compound & space group & system & experiment & method & result \\
\hline
HfO$_{8}$TiZr$_{2}$ & P2/m & - & - & DFT (PBEsol) & length of lattice vector a 6.096 angstrom; b-axis length 3.539 angstrom; cell parameter along the c axis 6.114 angstrom; ρ$_{calc}$ 7.175 g/cc; average nearest-neighbor distance ⟨d$_{NN}$⟩ 2.126 angstrom; lattice parameter β (conventional cell) 109.6 ° \\
zincblende AlP & F-43m & - & static permittivity = 9.8 (zincblende) & r2SCAN+D3(BJ) & ε(0) 9.5 \\
B2 AgMg & - & using the AgCd cell parameters & - & DFT (PBE) & average nearest-neighbor distance ⟨d$_{NN}$⟩ 2.928 angstrom; average of the 8 shortest interatomic distances from the Mg site 2.928 angstrom \\
Mo$_{2}$N$_{3}$W & P-6m2 & - & - & DFT (PBEsol) & density of states within about 0.2 eV of the Fermi energy 0.535 states/eV per atom \\
GeO$_{8}$SiZr$_{2}$ & P3m1 & - & - & MACE-MPA-0 (machine-learned potential) & cell volume per atom 24.6 Å^3/atom \\
Ag$_{2}$S & Fm-3m & - & density = 6.68 g/cm³ (I, hi-argentite, cubic, 873 K), a = 6.269 Å (high argentite, cubic) & DFT-LDA & ρ$_{calc}$ 7.550 g/cc; average nearest-neighbor distance ⟨d$_{NN}$⟩ 2.606 angstrom; length of lattice vector a 6.019 angstrom; average of the 4 shortest interatomic distances from the Ag site 2.606 angstrom \\
HfPtS$_{2}$Se$_{2}$ & P-3m1 & - & - & HSE06@PBE & computed lowest direct bandgap 1.798 eV \\
ordered PtGe$_{0.25}$Si$_{0.75}$ & Cmc2$_{1}$ & - & - & DFT (PBEsol) & cell volume per atom 15.3 Å^3/atom \\